Simulation summary

rev-vdW-DF2 predicts that the (100) surface of SrAu3Si2 [C2/m] (14.6 Å film) (remark: doubtful: it includes the strain energy of another functional's geometry) has a specific surface energy of 1.00 J/m2. MACE-MPA-0 (machine-learned potential) predicts that Ta₂Ni₃(110) [P4/nmm] (8.9 Å film) has a specific surface energy of 1.97 J/m2.